| compound | symmetry | case | functional | result |
|---|---|---|---|---|
| CaNiSiGe2 | I4mm | - | MS0 | density of electronic states g(E) within roughly 0.2 eV on either side of the Fermi level 0.315 states/eV per atom |
| AgZr3 | I4/mmm | on the lattice of MgZr3 | r2SCAN | density of electronic states g(E) within roughly 0.2 eV on either side of the Fermi level 1.238 states/eV per atom; average Fermi velocity 2.544 10⁵ m/s; intraband plasma frequency ωp (isotropic average) 3.445 eV; free-carrier plasma energy in the ab plane 3.522 eV; c-axis Drude plasma frequency 3.286 eV; (ρλ)_avg over directions 12.97 10⁻¹⁶ Ω m² |
| NbWAlCu | Pmm2 | - | HISS | density of electronic states g(E) within roughly 0.2 eV on either side of the Fermi level 0.416 states/eV per atom; average Fermi velocity 4.209 10⁵ m/s |
| Ti3In | Pmmn | - | LDA (VWN) | density of electronic states g(E) within roughly 0.2 eV on either side of the Fermi level 0.966 states/eV per atom |